r²SCAN+rVV10 gives Sn(100) on Ta-ended TaN(0001) (tungsten carbide structure) a work of separation of 3.46 J/m², a work of adhesion (at most twice the metal's surface energy) of 1.19 J/m², a contact angle of 0 degrees and a spacing of 2.40 Å.